monoclinic PuAgBr6 (#12) was studied in r2SCAN+rVV10, where its effective mass of electrons at an angle of 2° to [101] equals 3.2 m0.